Formula, Symmetry, Case, Functional, Result
CuIn2, C2/m, "(010) surface plane, 8.6-Å-thick slab", RPBE, electron work function 3.84 eV
SnO2, -, "(001) slab, ~8 Å thick, outermost Sn replaced by Hf", DFT-LDA, conduction band minimum below the vacuum level 3.79 eV
CuPN2, I-42d, "(110) surface plane, 4.6-Å-thick slab", r2SCAN meta-GGA, average nearest-neighbor distance 1.672 Å; film thickness t from the outermost nuclear positions 4.082 Å; minimum distance between any two atoms 1.538 Å
Fe2Co2PtNi, Amm2, -, DFT (PBEsol), cell volume per atom 11.6 Å^3/atom